Q: What does hybrid DFT (HSE06) give for Zn4P6N12S in I-43m (-4.5% uniaxial strain along [111]) (remark: doubtful)?
A: The harmonic average of the effective mass of holes over crystal directions is 1.889 mₑ.

Task: estimate the vdW-DF-cx result for C13H16Ru in P212121 (at 4 GPa).
Answer: effective mass of electrons 4.00 mₑ

Q: What does DFT (r2SCAN) give for tetragonal Cu₄CoAl₅ in P4/mmm, #123?
A: The unit-cell parameter a is 2.947 Å, the unit cell dimension c is 14.49 Å, the ρ_calc is 5.911 g/cm³ and the mean NN distance is 2.522 Å.

Q: What does DFT (PBEsol) give for tetragonal Sc₄BSb₂ in I4/mmm, #139 (biaxially strained by -1% in the (100) plane)?
A: The cell volume per atom is 20.9 Å³/atom.

Q: What does PBEsol+SOC give for tetragonal GdSb₂O₄Cl in P4/mmm, #123?
A: The harmonic average of the effective mass of holes over crystal directions is 0.749 mₑ, the maximum local spin moment is 6.728 μB and the maximum on-site orbital magnetic moment (absolute value) is 0.017 μB.

Task: estimate the DFT (PBEsol) result for hexagonal Cs₂Zn₂AsP in P-6m2, #187.
Answer: median optical transition energy E_med 3.187 eV

Q: What does DFT (PBEsol) give for HfSn3O8 in Cmmm (-1.5% biaxial strain in the (100) plane)?
A: The first-shell Hf bond distance (max.) is 2.065 Å and the out-of-plane strain normal to (100) is 0.674 %.

Task: estimate the QSGW result for trigonal LaBiAl₂O₆ in P-3m1, #164.
Answer: calculated bandgap 4.21 eV

Task: estimate the TASK result for cubic Li₃BiO₄ in I-43m, #217 (in the Li₃NbO₄ lattice).
Answer: calculated bandgap 2.60 eV

Task: estimate the DD-RSH-CAM result for Mg2CdHgTe4 in I-4 (+3% biaxial strain in the (001) plane, other dimensions held).
Answer: calculated bandgap 1.76 eV

Q: What does MACE-MPA-0 (machine-learned potential) give for tetragonal Ni₅GaP in P4/mmm, #123?
A: The cell volume per atom is 11.7 Å³/atom.

Task: estimate the SevenNet-l3i5 (machine-learned potential) result for V2WC2 in Cmc21.
Answer: Voigt–Reuss–Hill shear modulus 78.18 GPa, VRH Young's modulus 212.9 GPa, ν (Hill average) 0.362, polycrystalline longitudinal sound velocity 6.045 km s⁻¹, transverse acoustic velocity v_T in polycrystalline form 2.814 km s⁻¹ and Debye temperature from elastic constants 431.9 K

Q: What does GLLB-SC give for C2H6Cl5SeTa in Cmc21 (at 2 GPa)?
A: The calculated bandgap is 3.51 eV.

Task: estimate the AM05 result for monoclinic Fe₂Pt₃Pd₂ in C2/m, #12 (spiral order, spins rotating in 120° steps).
Answer: net spin moment 0.00 Bohr magnetons per atom

Q: What does DFT (r2SCAN) give for rhombohedral Zr₂Al₃Ni in R-3m, #166?
A: The cell volume per atom is 16.5 Å³/atom.

Q: What does EAM (force field) give for orthorhombic Fe₇Ni in Cmmm, #65 (biaxially strained by +3.6% in the (001) plane)?
A: The cell volume per atom is 12.1 Å³/atom.